First-principles data

DFT-r2SCAN predicts that Co3Ga2Ge (Pmma) has a mass density of 9.14 g/cm^3, a decomposition energy ΔEd (compound minus competing phases) of 66 meV per atom, a cohesive energy of 4.05 eV per atom and an electronic DOS g(EF) of 0.34 per eV per atom.